| Crystal | Symmetry | System | Theory | Remark | Result |
|---|---|---|---|---|---|
| HfNBr | - | sheet | SCAN | - | electron affinity 4.3 eV |
| AgNiPO4 | #62 | - | PBE+U | - | volume 11 Å³ per atom |
| L10 PdPt | P4/mmm | - | revPBE | without LO-TO splitting | highest zone-center phonon frequency 202 cm⁻¹ |
| PbC | #194 | - | DFT-LDA | - | volume 16 Å³ per atom |